Simulation summary

Task: estimate the HSE06 ΔSCF on r²SCAN geometries result for a pair made of a tin-for-gallium substitution and a silicon-for-arsenic substitution in zincblende GaAs (No. 216) (charge 0, atom: As with 3 Ga at 2.45 to 2.47 Å and 1 Sn at 2.61 Å, 2.6 Å from the defect) (remark: such values missed their lab check; one k-point can split like atoms by about 0.3 eV).
Answer: ΔE_B(As 3d) relative to the perfect crystal 0.17 eV

Q: What does LAK on r²SCAN geometries give for an O atom (bonded to 1 In and 3 Ga at 1.91 to 2.16 Å) in amorphous In-Ga-O with In:Ga = 1:2 (quenched structure 5, no defects) (remark: such values missed their lab check; a learned potential made the glass)?
A: The C_Q (e²qQ/h) of ¹⁷O is -1.75 MHz.

Task: estimate the r2SCAN result for substitutional Co solute on the Pt site at a coherent (111) twin boundary in Pt (No. 225) (remark: an electronic state is unsure).
Answer: magnetic moment of Co at the site nearest the fault plane 2.34 μ_B and magnetic moment of Co far from the fault 2.30 μ_B

Task: estimate the r²SCAN ΔSCF on HSE06 geometries result for an N atom (bonded to 3 Si at 1.66 to 1.76 Å; 5.3 Å from the defect's centre; 5.4 Å into the amorphous Si3N4 from the interface at the metal face (0001) of Al0.25Ga0.75N) at an N vacancy (charge -1; 3.7 Å into the amorphous Si3N4 from the interface at the N face (000-1) of Al0.25Ga0.75N) in a stack of Si3N4/Al0.25Ga0.75N structure with polar interfaces (remark: atoms' shifts narrowly missed their lab check; one small model of the interface).
Answer: N 1s core-level shift (CLS) referenced to the same atom in the defect-free cell -0.10 eV